vanadium tantalum tungsten carbide V3Ta2WC6 in P4mm, #99 | AM05 (remark: doubtful: it includes the strain energy of another functional's geometry) | formation energy -0.39 eV/atom
Y3PdAl5 intermetallic in P-62m, #189 | DFT-LDA | formation energy -0.70 eV/atom